r2SCAN meta-GGA predicts that hexagonal Zr6CoBi2 in P-62m has a unscreened plasma energy of free electrons of 3.08 eV, a least unscreened plasma energy over polarisations of 1.72 eV, a lowest plasmon of 17.01 eV, a sunlight absorbed by an opaque piece of 46 %, a daylight through a 10 nm film of 25 % and a width of hyperbolic range of 0.00 eV. r2SCAN meta-GGA predicts that orthorhombic Li2Sn in Cmcm has a unscreened plasma energy of free electrons of 3.91 eV, a least unscreened plasma energy over polarisations of 0.97 eV, a lowest plasmon of 12.66 eV, a sunlight absorbed by an opaque piece of 45 %, a daylight through a 10 nm film of 22 % and a width of hyperbolic range of 0.47 eV. r2SCAN meta-GGA predicts that tetragonal Sc2WRu5B2 in P4/mbm has a unscreened plasma energy of free electrons of 3.60 eV, a least unscreened plasma energy over polarisations of 2.75 eV, a lowest plasmon of 17.19 eV, a sunlight absorbed by an opaque piece of 46 %, a daylight through a 10 nm film of 14 % and a width of hyperbolic range of 0.00 eV. r2SCAN meta-GGA predicts that SrPdCuZn2 in Imm2 has a unscreened plasma energy of free electrons of 5.57 eV, a least unscreened plasma energy over polarisations of 4.48 eV, a lowest plasmon of 10.70 eV, a plasmonic quality −ε1/ε2 at 633 nm of 1.1, a sunlight absorbed by an opaque piece of 29 % and a daylight through a 10 nm film of 36 %. r2SCAN meta-GGA predicts that SnTaSe2 in C2 has a unscreened plasma energy of free electrons of 3.69 eV, a least unscreened plasma energy over polarisations of 2.47 eV, a lowest plasmon of 19.03 eV, a sunlight absorbed by an opaque piece of 47 %, a daylight through a 10 nm film of 40 % and a width of hyperbolic range of 0.00 eV. r2SCAN meta-GGA predicts that orthorhombic MgRh3B in Amm2 has a unscreened plasma energy of free electrons of 5.30 eV, a least unscreened plasma energy over polarisations of 4.71 eV, a lowest plasmon of 13.72 eV, a plasmonic quality −ε1/ε2 at 633 nm of 0.18, a sunlight absorbed by an opaque piece of 34 % and a daylight through a 10 nm film of 25 %. r2SCAN meta-GGA gives tetragonal SrAu4As2 in P42/mnm a unscreened plasma energy of free electrons of 3.70 eV, a least unscreened plasma energy over polarisations of 3.07 eV, a lowest plasmon of 12.11 eV, a sunlight absorbed by an opaque piece of 47 %, a daylight through a 10 nm film of 27 % and a width of hyperbolic range of 0.00 eV. r2SCAN meta-GGA predicts that hexagonal Hf3Zr3RhBi2 in P-62m has a unscreened plasma energy of free electrons of 3.29 eV, a least unscreened plasma energy over polarisations of 1.78 eV, a lowest plasmon of 16.64 eV, a sunlight absorbed by an opaque piece of 45 %, a daylight through a 10 nm film of 23 % and a width of hyperbolic range of 0.00 eV.